First-principles data

crystal  case  method  remark  minimum Hf(molecule)–H(inhibitor) distance [Å]  h(Hf) of the precursor above the uppermost heavy atom of the unperturbed layer [Å]  net charge of the adsorbed molecule by Bader charge analysis [e]
amorphous HfO2 with 6.7 OH/nm²  HfCl4 adsorbed on a full inhibitor layer of pivalic acid (bound by tBuCOOH + OH* → C5H9O2* + H2O; 3.3 per nm²), A = 1.19 nm² per cell  r2SCAN+rVV10  it binds more strongly between the inhibitors; one patch of a glass that a learned potential made  3.29  0.7  0.01
bare cobalt(0001)  HfCl4 adsorbed on a full inhibitor layer of butylphosphonic acid (bound by BuPO3H2 → PC4H10O3* + ½ H2; 5.4 per nm²), A = 1.47 nm² per cell  r2SCAN+rVV10  -  2.81  3.2  0.00